OH-terminated amorphous SiO₂ (4.1 OH nm⁻²), etch step (*O)2SiF2 + Cl2(g) → (*O)SiClF2 + *OCl (Cl2 breaking the Si-O back bond; once the site has reacted with 1 HF), at the Si atom initially bonded to two F (1.57, 1.58 Å) and two O (1.60, 1.61 Å), 1.60 Å bond cleaved, 1.45 nm² surface cell | r2SCAN+rVV10 (remark: not checked against measurements; one patch of a glass that a learned potential made; one site of one small amorphous model; the surface is metastable, as it has a lower form) | E_ads = E(surface + reactant) − E(surface) − E(reactant): -0.47 eV | ΔE_rxn from isolated reactants to product: 1.12 eV | reaction energy E_rxn of product formation at the best site located, referenced to infinitely separated reactants: 0.96 eV